Compound  Space group  Case  Method  Remark  Result
P42/nmc HfO2 containing 3.12 cation% Y, 3.12 cation% Gd and compensating vacancies on 1.56% of O sites  -  stress-free, one quasi-random Hf30YGdO63 cell  DFT (LDA)  the same calculation in r2SCAN+rVV10 missed its lab check  E − E_Pca2_1 26.1 meV per formula unit
CH3NC* + O* → CH2NC* + OH* step on the (110) surface of W  -  -  harmonic transition-state theory on rev-vdW-DF2  this method missed its lab check on barriers  log10 of the forward rate coefficient in s⁻¹ per surface site at 200 °C, for unit coverages of the reactants -5.6; log10 of the forward rate coefficient in s⁻¹ per surface site at 300 °C, for unit coverages of the reactants -2.4; log10 of the forward rate coefficient in s⁻¹ per surface site at 400 °C, for unit coverages of the reactants -0.2; log10 kb (s⁻¹ per site, unit coverages) at 300 °C 9.2
hydrogen-occupied oxygen vacancy (one H) in a-In-Ga-Zn-O, metal atomic ratio In:Ga:Zn = 3:1:1  -  mean over sites  HSE06 (relaxed in HSE06)  a learned potential made the glass; not checked against measurements  insertion energy per H into the vacancy from H2 gas, empty charge state 0, filled charge state +1, EF = CBM (negative means favourable) -0.62 eV; insertion energy per H into the vacancy from H2 gas, empty charge state +2, filled charge state +1, EF = CBM (negative means favourable) -0.14 eV
(2×2)-O_fcc/Ir(111) at θ_O = 0.25  -  S atom (bonded to 2 O, and to O of the surface) of intact adsorbed SO2, coverage 0.98 per nm²  RPBE ΔSCF on r²SCAN+rVV10 geometries  not checked against measurements; a bond of the surface opens  ΔEB(S 2p3/2) relative to S bound to 2 O in SO2(g), with the adsorbate-free work function φ added to the Fermi-referenced EB -3.47 eV
HfO2  Pca2_1  Hf monovacancy (V_Hf), net spin 1 μB at charge -3 and 0 μB at charge -4, in a metastable form at charge -4  DD-r²SCAN  one charge is never the lowest (negative U); such values missed their lab check  reorganisation energy λ for q = -3, starting at the q = -4 equilibrium geometry 1.55 eV; S (q = -3, from the q = -4 geometry) 47; effective harmonic phonon energy of the q = -3 potential energy curve in the -3/-4 configuration coordinate diagram 29 meV; reorganisation energy λ for q = -4, starting at the q = -3 equilibrium geometry 1.72 eV; S (q = -4, from the q = -3 geometry) 50; effective harmonic phonon energy of the q = -4 potential energy curve in the -3/-4 configuration coordinate diagram 31 meV
amorphous 2:1:1 indium-gallium-zinc oxide  -  Ga atom (bonded to 4 O; 2.64 Å from the defect) at interstitial H (charge -1; as a hydroxyl; nearest metals In at 2.6 Å, In at 2.6 Å, Ga at 2.6 Å, In at 3.0 Å and In at 3.1 Å)  HSE06 on r²SCAN geometries  such values missed their lab check; a learned potential made the glass; it may ionize in a larger cell; metals trap two of the electrons, and in HSE06 such forms are almost never as stable as charge +1; includes a lasting rearrangement of the glass  C_Q(⁷¹Ga) -11.7 MHz
Rh  Fm-3m  interstitial Cl, under 1 bar of Cl2, if no compound forms  PBEsol on rescaled r²SCAN geometries  not checked against measurements; the small cell strains the interstitial, raising its energy  log10 of the chlorine solubility (atoms per host atom) at 100 °C -77.5; log10 of the chlorine solubility (atoms per host atom) at 400 °C -45.3; log10 of the chlorine solubility (atoms per host atom) at 800 °C -30.2
a-InGaO (In:Ga = 1:2)  -  O atom (neighbours Ga at 1.95 Å (which has 5 O), In at 2.10 Å (6 O), In at 2.11 Å (6 O); 3.62 Å from the defect) at an O vacancy (charge 0; the missing O was bonded to 2 In and 1 Ga; nearest metals Ga at 1.6 Å, In at 1.9 Å, In at 2.4 Å, Ga at 3.0 Å and Ga at 3.4 Å)  DFT (r2SCAN)  not checked against measurements; a learned potential made the glass; with the core hole its sign may differ  ΔEB(O 1s, initial state) with respect to the pristine-film O average -0.90 eV; initial-state O 1s core-level binding energy shift relative to the same atom in the defect-free structure -0.53 eV
the gas-phase reaction SiMeCl3 + HF → SiMeFCl2 + HCl  -  -  r²SCAN-D4//PBE0-D3(BJ)  -  ΔH_rxn at 298 K -52.2 kJ mol⁻¹
wurtzite ZnO co-doped with Li (8.33% of cation sites) and Sc (8.33% of cation sites)  -  stress-free, one quasi-random Zn40Li4Sc4O48 cell  DFT (r2SCAN)  not checked against measurements  open-circuit LA velocity along c, vL^D 5.75 km s⁻¹
clean MgO(100) surface  -  etch step *MgF + HF(g) → *MgF-F + H (on 1 O) (HF splitting its H-F bond; once the site has reacted with 1 HF), 1.41 nm² cell  rev-vdW-DF2//r²SCAN+rVV10  not checked against measurements; a lower path may exist; the saddle may be that of another motion  intrinsic activation barrier (referenced to the adsorbed reactants) 0.53 eV; ETS (relative to separated reactants) -0.64 eV
the reactant complex of the gas-phase insertion Al(CH3)2Cl + SiH2 → Al(SiH2Cl)(CH3)2  -  singlet  PW6B95-D3(BJ)//ωB97X-D3(BJ)  not checked against measurements  relative enthalpy at 298 K (vs. separated reactants) -138.0 kJ mol⁻¹
reaction Co(Cp)* + H* → Co* + CpH* on Al/Co-terminated CoAl(110)  -  -  RPBE//rev-vdW-DF2  this method puts whole depositions too far uphill; may include the slab's own magnetism; the program warned about an electronic state  ΔE of reaction with adsorbates at infinite separation 1.11 eV
Cu  Fm-3m  intrinsic-type stacking fault on the (111) plane, under 2% tensile biaxial strain in the plane  PBEsol on r²SCAN geometries  not checked against measurements  fault energy per unit area 54.3 mJ/m²
SiC  P6_3mc  N substituting for C at the Si-core basal-plane 30° Shockley partial, 4H polytype, Burgers vector 1/3⟨1-100⟩, line along ⟨11-20⟩, glide plane (0001), core structure: glide set, with its core atoms paired along the line, one defect per 12.3 Å of line  HSE06 on r²SCAN geometries  the same calculation in r2SCAN missed its lab check in Si  binding energy to the dislocation (positive = attractive) at a Fermi level 0.72 eV above the VBM 0.25 eV; binding energy to the dislocation (positive = attractive) at a Fermi level 2.96 eV above the VBM 0.25 eV
hydroxylated α-Al2O3(0001) surface with 15.3 bridging OH groups per nm²  -  F atom (bonded to Ge; accepting an H bond from O; one of 4 alike) of intact adsorbed GeF4, coverage 0.73 per nm²  PBEsol ΔSCF on r²SCAN+rVV10 geometries  its lab check passed, but had no case like this  F 1s XPS binding energy referred to the vacuum level of the surface before adsorption and calibrated to a single measured peak 689.98 eV
aqueous ligand substitution [WO(O2)2(H2O)2] + H2O2 → [WO(HO2)(H2O2)(O2)(OH)] + H2O  -  ligand, in any protonation state: peroxide  ωB97M-V/SMD//B3LYP-D4 with no outer waters  not checked against measurements, and ωB97M-V/SMD's mean absolute error on binding constants is 8.1 log units  log K at 25 °C -5.6; standard reaction free energy ΔG° at 25 °C 32.0 kJ mol⁻¹
SiMe3(NHSiMe3) adsorbed on α-cristobalite SiO2(101) with 4.9 single silanols per nm²  -  coverage 0.61 per nm², intact  rev-vdW-DF2//r²SCAN+rVV10  the same calculation in r2SCAN+rVV10 missed its lab check  energy of adsorption, negative when adsorption is favorable -0.82 eV
NbAl3  I4/mmm  -  PBEsol on rescaled r²SCAN geometries  -  E_form -0.42 eV/atom
(212) twin boundary in rutile TiO2  -  -  hybrid DFT (HSE06)  from thin grains and few k-points, so it can be tenths of an eV off; the two grains' band edges are offset, which narrows the gap; may depend on the cell's size  calculated band gap 3.48 eV; highest occupied state energy referenced to the bulk valence-band maximum -0.14 eV; lowest unoccupied state relative to the bulk CB minimum 0.12 eV
a-InGaZnO4 (low density, 5.53 g/cc)  -  O atom (bonded to 3 In and 1 Ga at 1.93 to 2.43 Å), defect-free, quenched sample 4  DFT (r2SCAN)  such values missed their lab check; a learned potential made the glass  ¹⁷O quadrupole coupling C_Q (eQV_zz/h) 2.82 MHz; quadrupole asymmetry parameter η 0.70
gaseous HfCl4(NH3)⁻  -  doublet, anion of: amminetetrachlorohafnium  ωB97X-D3(BJ)  -  widest angle at hafnium between Hf–Cl and Hf–N bonds 157 degrees
Sb/β-Mo2N(001) (single adatom, clean surface)  -  unreacted with the surface  r²SCAN+rVV10  this method missed its lab check; the slab's magnetism may be an artefact  adsorption energy relative to the isolated gas-phase atom (positive = exothermic) 4.72 eV
wurtzite Al0.67Sc0.33N with La on 8.33% of the cation sites  -  (0001) film at -2% biaxial strain, one quasi-random Al28Sc16La4N48 cell, single domain  r²SCAN+rVV10  not checked against measurements  e33 1.95 C/m²; e31 -0.66 C/m²; e15 -0.61 C/m²; piezoelectric modulus e31,f of a laterally clamped film -1.63 C/m²